Calculated properties

- amorphous indium gallium zinc oxide with an atomic ratio of In:Ga:Zn = 5:1:6, Zn atom (bonded to 5 O at 1.94 to 2.25 Å), defect-free, quenched sample 1: DFT-r2SCAN (remark: such values missed their lab check; a learned potential made the glass) zinc-67 quadrupolar coupling C_Q 13.1 MHz, electric field gradient asymmetry parameter 0.47
- amorphous InGaZnO4 (cooled at 3 K/ps), Zn atom (bonded to 4 O at 1.94 to 1.97 Å), defect-free, quenched sample 2: LAK on r2SCAN geometries (remark: such values missed their lab check; a learned potential made the glass) zinc-67 quadrupolar coupling C_Q -13.1 MHz
- amorphous indium gallium zinc oxide with an atomic ratio of In:Ga:Zn = 1:1:2, Zn atom (bonded to 4 O at 1.91 to 2.09 Å), defect-free, quenched sample 2: HSE06 on r2SCAN geometries (remark: such values missed their lab check; a learned potential made the glass; the sign means little, as η is near 1) zinc-67 quadrupolar coupling C_Q 29.3 MHz
- amorphous In-Zn-O with In:Zn = 1:3, Zn atom (bonded to 4 O; 3.45 Å from the defect) at an O vacancy (charge 0; the missing O was bonded to 2 In and 2 Zn; nearest metals In at 1.7 Å, Zn at 2.3 Å, In at 2.5 Å, Zn at 2.6 Å and Zn at 3.1 Å): LAK on r2SCAN geometries (remark: such values missed their lab check; a learned potential made the glass; it may ionize in a larger cell; includes a lasting rearrangement of the glass; the sign means little, as η is near 1) zinc-67 quadrupolar coupling C_Q 17.5 MHz